Computed values

| crystal | space group | case | theory | remark | Q at fixed vacancy concentration [eV] |
|---|---|---|---|---|---|
| NiSi₂ | Fm3̄m | Cu diffusing by the vacancy mechanism, substituting for Ni, as a complex with a vacant Ni site | RPBE on r²SCAN geometries | the same calculation in r2SCAN missed its lab check; an upper bound | 2.81 |